AgIn4SbSe8 in R3m, No. 160, neutral antisite Sb on the In sublattice (Sb_In) (4-fold site), 28-atom cell, from the pure elements
functional: N12
remark: doubtful: it includes the strain energy of another functional's geometry
defect formation energy: 0.7 eV